Calculated properties

| formula | symmetry | theory | remark | result |
|---|---|---|---|---|
| Cd0.3125Mg0.6875S0.8125Se0.1875/In0.25Ga0.75P heterostructure, pseudomorphic on GaAs(110) | - | HSE06+SOC | this method failed a lab check: barrier for electrons | electron barrier from the first layer into the second 0.0629 eV |
| hexagonal CrSb(0001) on top of bcc Nb(111), coincidence cell 3 | - | r²SCAN+rVV10 | - | work of separation 3.65 J/m²; shortest distance across 2.55 Å; contact potential -0.328 eV |
| hexagonal Hf5Al3N(0001) on top of fcc Au(111) | - | r²SCAN+rVV10 | - | work of separation 3.67 J/m²; shortest distance across 2.53 Å; contact potential -2.10 eV |
| hexagonal Si3N4(0001) on top of rhombohedral Bi2Te3(0001) | - | r²SCAN+rVV10 | - | work of separation 0.864 J/m²; shortest distance across 2.65 Å; interface dipole 1.67 eV |
| fcc Au(110) on top of hexagonal CdS(10-10) | - | r²SCAN+rVV10 | - | shortest distance across 2.43 Å; interface dipole 0.0605 eV |
| hexagonal Be(10-10)/tetragonal Ca4As2O(001) Schottky contact, coincidence cell 2 | - | r²SCAN+rVV10 with HSE06 band edges | this method failed a lab check: a barrier's change between two metals on one substrate | electron barrier 0.783 eV; hole barrier 1.08 eV |
| tetragonal Ta2Si(101) on top of cubic BAs(110) | - | r²SCAN+rVV10 | - | shortest distance across 2.11 Å; interface dipole -0.937 eV |
| hexagonal C(0001)/GaSe(0001) [P6_3/mmc] Schottky contact | - | r²SCAN+rVV10 with HSE06 band edges | this method failed a lab check: a barrier's change between two metals on one substrate | electron barrier 0.904 eV; hole barrier 0.889 eV |
| Ge(111) contacted by Ni2Ge | - | r2SCAN meta-GGA | - | interface energy 0.427 J/m² |
| hexagonal Zr5Si3(10-10) on top of orthorhombic InGaN2(010) [wurtzite (10-10)] | - | r²SCAN+rVV10 | this method failed a lab check: work of separation | work of separation 3.04 J/m² |
| InAlAs2(110) contacted by YSb | - | r2SCAN meta-GGA | - | interface energy -0.364 J/m² |
| Pm-3m TmIn3(110) on Fddd TiGe2(010) | - | r²SCAN+rVV10 | - | work of separation 1.85 J/m²; shortest distance across 2.76 Å; contact potential -1.17 eV |
| La2GeAs | Cmcm | r2SCAN meta-GGA | - | net magnetic moment 0.0 μB/atom |
| P63mc AlN(10-10) on P4/nmm LaCuOSe(101) | - | r²SCAN+rVV10 | - | work of separation 1.16 J/m²; shortest distance across 1.75 Å; interface dipole 1.51 eV |
| TiO2(112) [I4_1/amd] on top of tetragonal InGaP2(112) [zincblende (110)] | - | r²SCAN+rVV10 | - | work of separation 0.522 J/m²; shortest distance across 1.65 Å; interface dipole 0.783 eV |
| rhombohedral Ba2BiSbO6(10-14) on top of monoclinic SrBi2O4(100) | - | r²SCAN+rVV10 | - | work of separation 0.455 J/m²; shortest distance across 2.83 Å; interface dipole 0.555 eV |
| a-Ta2Zr2O9 gate dielectric on 4H-SiC | - | r²SCAN with hybrid band edges | a learned potential made the glass | hole barrier 2.09 eV |
| rhombohedral GeTe(11-20) on top of half-Heusler NbFeSb(110) | - | r²SCAN+rVV10 | - | work of separation 2.21 J/m²; shortest distance across 2.46 Å; interface dipole 0.532 eV |
| trigonal La2O3(01-11) on top of rhombohedral GeSb2Te4(0001) | - | r²SCAN+rVV10 | - | work of separation 0.368 J/m²; shortest distance across 3.10 Å; interface dipole -0.286 eV |
| Fm-3m CaF2(111) on I4/mmm Bi2O2Se(101) | - | r²SCAN+rVV10 | - | work of separation 0.249 J/m²; shortest distance across 2.71 Å; interface dipole -0.120 eV |
| cubic Tl2PtCl6(111)/trigonal ZrSe2(0001) heterojunction | - | r²SCAN+rVV10 with HSE06 band edges | - | valence offset (film less substrate) -1.32 eV; conduction offset (film less substrate) 0.397 eV |
| β-Ba2TiO4(001) on top of cubic SrTiO3(100) | - | r²SCAN+rVV10 | - | work of separation 1.23 J/m²; shortest distance across 1.93 Å; interface dipole -1.91 eV |
| cubic Li3Sb(111) on top of pyrite-type RuTe2(111) | - | r²SCAN+rVV10 | - | work of separation 1.01 J/m²; shortest distance across 2.67 Å; interface dipole -2.18 eV |
| Im-3m Na(111) on P42/mnm TaO2(101), fit 3 | - | r²SCAN+rVV10 | - | work of separation 1.01 J/m²; shortest distance across 2.28 Å; contact potential -0.800 eV |